| compound | symmetry | functional | remark | E_mix (ref. TiTaSi4 and HfTaSi4, both C2/m) [meV/atom] |
|---|---|---|---|---|
| ordered Hf0.5Ti0.5TaSi4 | #8 | revPBE | doubtful: it includes the strain energy of another functional's geometry | 1.800 |